Task: estimate the ωB97X-D3(BJ) result for gaseous GeCl4(py) (name: tetrachloro(pyridine)germanium).
Answer: θ_max(Cl–Ge–N) 177 °

Task: estimate the ωB97X-D3(BJ) result for gaseous GeCl3(NSi2H6)⁻ (doublet, anion of: trichloro(disilylamino)germane).
Answer: θ_max(Cl–Ge–N) 103 °

Task: estimate the ωB97X-D3(BJ) result for gaseous GeCl3(NHtBu)⁻ (doublet, anion of: (tert-butylamino)trichlorogermane).
Answer: θ_max(Cl–Ge–N) 105 °